First-principles data

We ran r2SCAN meta-GGA on NbMo5 [C2/m] and found that its resistivity times mean free path along worst axis is 7.61 ×10⁻¹⁶ Ω m². We ran r2SCAN meta-GGA on Mg3Pd2Zn3 [Cmcm] and found that its resistivity times mean free path along worst axis is 12.7 ×10⁻¹⁶ Ω m². We ran r2SCAN meta-GGA on CoPd9Pt2 [#123] and found that its resistivity times mean free path along worst axis is 11.9 ×10⁻¹⁶ Ω m² and its spin polarisation of current is 31 %. When GaCr2Ti2S8 [#44] is calculated with r2SCAN meta-GGA, the resistivity times mean free path along worst axis is 753 ×10⁻¹⁶ Ω m² and the spin polarisation of current is -76 %. When CaPd4In3 [P4/mmm] is calculated with r2SCAN meta-GGA, the resistivity times mean free path along worst axis is 11.2 ×10⁻¹⁶ Ω m². We ran r2SCAN meta-GGA on NbPdS2 [#194] and found that its resistivity times mean free path along worst axis is 37.7 ×10⁻¹⁶ Ω m². We ran r2SCAN meta-GGA on Y2Ag5Zn5 [#47] and found that its resistivity times mean free path along worst axis is 14.8 ×10⁻¹⁶ Ω m². We ran r2SCAN meta-GGA on MnRuP [P21/c] and found that its resistivity times mean free path along worst axis is 34.8 ×10⁻¹⁶ Ω m².